DFT results

3R-stacked bilayer WSe₂ (AbA BcB), 1 GPa pressure applied perpendicular to the layers, first letter is the lowest site, anion sites in capitals; rev-vdW-DF2 with spin-orbit coupling (remark: not checked against measurements); VB1–VB2 splitting at K: 79 meV; difference in mean electrostatic potential at the atomic sites (upper layer minus lower): -63.8 mV
3R-stacked bilayer MoSe₂ (AbA BcB), +1% in-plane biaxial strain, sites labeled bottom to top, uppercase for anions and lowercase for cations; rev-vdW-DF2 with spin-orbit coupling (remark: not checked against measurements); VB1–VB2 splitting at K: 65 meV; difference in mean electrostatic potential at the atomic sites (upper layer minus lower): -56.1 mV